Simulation summary

| Crystal | System | Method | Remark | net energy change of the relaxed slab plus any departed species at rest, relative to the pristine slab and the free projectile [eV] |
|---|---|---|---|---|
| F-modified Si(100) (8.5 F nm⁻² added to the bare p(2×2) buckled-dimer reconstruction) | one impact of a neutral 25 eV Ar atom, normal incidence, impact parameter 0.78 Å to F (1.4 Å above the top) and 0.24 Å to Si (0.1 Å below the top), slab at 0 K | RPBE on r2SCAN geometries | not checked against measurements; one trajectory, not a mean | 6.06 |